formula & case & method & remark & Hf 4f7/2 core-level shift with respect to the substrate line [eV] & Hf 4f7/2 initial-state shift vs. the substrate line [eV] & Hf 4f7/2 final-state shift vs. the substrate line [eV] \\
\hline
OH-terminated amorphous HfO$_2$ (6.7 OH nm⁻²) & surface Hf atom (bonded to 6 O, and to C of the adsorbate; 3.3 Å below the adsorbate-free surface's top heavy atom) beside intact adsorbed CO, coverage 0.84 per nm² & r²SCAN ΔSCF on r²SCAN+rVV10 geometries & its lab check passed, but had no case like this; one small patch, and a learned potential made the glass; less sure for a transition metal in a compound & 0.29 & 0.18 & 0.11 \\